| compound | space group | case | functional | remark | result |
|---|---|---|---|---|---|
| pristine Mo(110) | - | one impact of a neutral 35 eV Ar atom, normally incident on a substrate at 0 K, aimed 0.1 Å off the outermost molybdenum atom, along a line 0.10 Å from top-layer molybdenum and 1.47 Å from molybdenum 2.1 Å beneath the top, depths from the outermost substrate atom, negative on the vacuum side | r2SCAN molecular dynamics | one trajectory, not a mean | distance from the impinging particle to its closest neighbor after 34.5 fs of simulation time 2.32 Å; distance from the impinging particle to its closest neighbor after 44.6 fs of simulation time 3.39 Å; distance from the impinging particle to its closest neighbor after 54.7 fs of simulation time 3.82 Å; distance from the impinging particle to its closest neighbor after 64.8 fs of simulation time 4.30 Å |
| hexagonal Hf | #194 | diffusion of interstitial rhodium | r²SCAN | - | local magnetic moment on Rh in the most stable configuration 0 μB; relaxation volume in the lowest-energy state 21.6 Å3; shortest Rh-Hf distance in the lowest-energy state 2.45 Å |